Simulation summary

At the DFT-PBEsol level, Ta3GeO8 (space group I-42m, #121) shows a mean atomic volume of 11.0 Å3/atom.
According to PBE+D3(BJ), alpha-SnO (space group P4/nmm) (-1% biaxial strain in the (001) plane) has a density of electronic states g(E) within roughly 0.2 eV on either side of the Fermi level of 0.051 states/eV per atom, a ΔE vs. the undeformed cell of 2.105 meV per atom and a ⟨σ∥⟩ (tension positive) of -1.695 GPa.